First-principles data

the elementary step Si2H6_ad → 2 SiH3_ad on Rh(211) with a Cl precoverage of 5.6 × 10¹⁴ atoms/cm² (1.07 nm² surface supercell) was studied in RPBE//rev-vdW-DF2 (remark: an adsorbed state may be short-lived; only a state on top of the layer, and a chemisorbed one may have been missed; it may split as it lands; the path may rise further; only an estimate, as no saddle converged; the reactant is unbound in this method, so this means little), where its activation barrier from the adsorbed reactant equals 0.47 eV.